Computed values

r²SCAN run on α-Ga2O3 (R-3c) with 1.56 at.% of the Ga sublattice occupied by Ta (6.5×10^20 cm^-3), periodic array of neutral dopants, at the undoped r2SCAN lattice, site symmetry 1 (remark: not checked against measurements; another form is close in energy, and other methods may prefer it) finished: Δ_SOC(EF − EC) for the undoped host with rigid bands at the same electron concentration n = 0.000 eV
r²SCAN run on Si3Ge (space group P-4m2) in which Ga replaces 0.694% of the Si atoms (2.5×10²⁰ cm⁻³), ordered-alloy crystal, periodically repeated neutral dopant, C2v site next to 2 Si and 2 Ge, fixed undoped r2SCAN cell (remark: not checked against measurements; another form is close in energy, and other methods may prefer it) finished: spin-orbit correction to the Fermi level's depth below the valence band maximum of the undoped host with rigid bands at the same hole density = 0.035 eV
r²SCAN run on diamond-structure Ge (Fd-3m) in which Mg replaces 0.781% of the atoms (N_Mg = 3.4×10²⁰ cm⁻³), periodic array of neutral dopants, at the undoped r2SCAN lattice, conduction band edge taken at L (remark: not checked against measurements) finished: spin-orbit correction to the Fermi level's depth below the valence band maximum of the undoped host with rigid bands at the same hole density = 0.091 eV
r²SCAN run on ZnTe (F-43m) at a substitutional N doping level of 2.8×10²⁰ cm⁻³ (Te-site dopant fraction x = 1.56%), periodic dopants (q = 0), undoped r2SCAN+rVV10 cell (remark: not checked against measurements) finished: spin-orbit correction to the Fermi level's depth below the valence band maximum of the undoped host with rigid bands at the same hole density = 0.095 eV
r²SCAN run on β-Ga2O3:I (C2/m) with [I] = 3.2×10²¹ cm⁻³ (5.56% of the O sites), periodic array of neutral dopants, site beside 3 Ga (1 of them tetrahedral), at the undoped r2SCAN lattice (remark: not checked against measurements) finished: Δ_SOC(EF − EC) for the undoped host with rigid bands at the same electron concentration n = 0.000 eV
r2SCAN on r2SCAN+rVV10 geometries run on 2H-WSe2:Sb (P63/mmc, [Sb] = 3.2×10²⁰ cm⁻³, 1% of Se sites), layered bulk crystal, periodically repeated neutral dopants, lattice parameters fixed at the undoped r2SCAN+rVV10 values (remark: not checked against measurements) finished: spin-orbit correction to the Fermi level's depth below the valence band maximum of the undoped host with rigid bands at the same hole density = -0.033 eV
r²SCAN run on InSb (F-43m) at a substitutional Si doping level of 2.3×10²⁰ cm⁻³ (Sb-site dopant fraction x = 1.56%), periodic dopants (q = 0), undoped r2SCAN+rVV10 cell (remark: not checked against measurements) finished: spin-orbit correction to the Fermi level's depth below the valence band maximum of the undoped host with rigid bands at the same hole density = 0.124 eV
r²SCAN run on antimony-doped 4H-SiC (P6_3mc) with [Sb_C] = 3.8×10²⁰ cm⁻³ (0.781% of that sublattice), dopants neutral and periodically arranged, hexagonal-site dopant beside 4 Si, cell fixed at undoped r2SCAN, Wyckoff site symmetry 3m (remark: not checked against measurements; another form is close in energy, and other methods may prefer it) finished: Δ_SOC(EF − EC) for the undoped host with rigid bands at the same electron concentration n = 0.000 eV
r2SCAN on r2SCAN+rVV10 geometries run on substitutionally doped 2H-WSe2 (P63/mmc, Sb on Se, site fraction 6.25%, N_Sb = 2.0×10²¹ cm⁻³), layered bulk crystal, periodically repeated neutral dopants, lattice parameters fixed at the undoped r2SCAN+rVV10 values (remark: not checked against measurements) finished: spin-orbit correction to the Fermi level's depth below the valence band maximum of the undoped host with rigid bands at the same hole density = -0.028 eV
r²SCAN run on cubic BN (F-43m) doped with C on 6.25% of the N sites (5.3×10²¹ cm⁻³), neutral dopants on a regular lattice, r2SCAN cell of the dopant-free crystal (remark: not checked against measurements) finished: spin-orbit correction to the Fermi level's depth below the valence band maximum of the undoped host with rigid bands at the same hole density = 0.007 eV
r²SCAN run on hafnium-doped Ga2O3 in the α (R-3c) phase (Hf on 3.12% of Ga sites, 1.3×10²¹ Hf atoms per cm³), neutral dopants on a regular lattice, r2SCAN cell of the dopant-free crystal (remark: not checked against measurements) finished: Δ_SOC(EF − EC) for the undoped host with rigid bands at the same electron concentration n = 0.000 eV
r²SCAN run on cubic BN (F-43m) doped with O on 3.12% of the N sites (2.7×10²¹ cm⁻³), neutral dopants on a regular lattice, r2SCAN cell of the dopant-free crystal (remark: not checked against measurements) finished: Δ_SOC(EF − EC) for the undoped host with rigid bands at the same electron concentration n = 0.000 eV
r²SCAN run on InAlP2 (P-4m2) with 3.12% of the P sites occupied by Se (6.8×10²⁰ cm⁻³), ordered alloy, periodic dopants in charge state q = 0, undoped lattice parameters from r2SCAN (remark: not checked against measurements) finished: Δ_SOC(EF − EC) for the undoped host with rigid bands at the same electron concentration n = 0.024 eV
r²SCAN run on F-43m BAs with [Si_As] = 1.1×10²¹ cm⁻³ (3.12% of As sites), neutral dopants on a regular lattice, r2SCAN cell of the dopant-free crystal (remark: not checked against measurements) finished: spin-orbit correction to the Fermi level's depth below the valence band maximum of the undoped host with rigid bands at the same hole density = 0.064 eV
r²SCAN run on GaP (F-43m) with Te on 1.56% of the P sites (3.9×10²⁰ cm⁻³), periodic array of neutral dopants, at the undoped r2SCAN lattice (remark: not checked against measurements) finished: Δ_SOC(EF − EC) for the undoped host with rigid bands at the same electron concentration n = 0.000 eV
r2SCAN on r2SCAN+rVV10 geometries run on 2H-WSe2:P (P63/mmc, [P] = 3.2×10²⁰ cm⁻³, 1% of Se sites), layered bulk crystal, periodically repeated neutral dopants, lattice parameters fixed at the undoped r2SCAN+rVV10 values (remark: not checked against measurements) finished: spin-orbit correction to the Fermi level's depth below the valence band maximum of the undoped host with rigid bands at the same hole density = -0.033 eV